Calculated properties

Q: What does PBEsol give for Ag$_3$SiF$_7$ (Cm, #8) (+3% equibiaxial strain in (100))?
A: The a is 8.339 Å, the b lattice parameter is 7.291 Å, the lattice constant c is 5.973 Å, the theoretical density is 5.176 g/cm3, the mean distance to the closest neighbouring atom is 1.880 Å and the min. F–1NN distance is 1.685 Å.

Q: What does HSE06 give for CoPt$_3$O$_6$ (Cmmm, #65) (under 2 GPa) (remark: not the ground state; without LO-TO splitting)?
A: The highest optical phonon frequency at Γ is 783 cm-1.

Task: estimate the SCAN+rVV10 result for Li$_2$ZnGeTe$_4$ (I$\bar{4}$, #82).
Answer: harmonic mean of the directional hole effective masses 0.331 mₑ

Q: What does r²SCAN give for MgTiCu$_4$ (F$\bar{4}$3m, #216) (using the MgHfCu$_4$ cell parameters)?
A: The wavenumber of the lowest-lying optical phonon at the Brillouin zone centre (negative if imaginary) is 97.91 cm-1.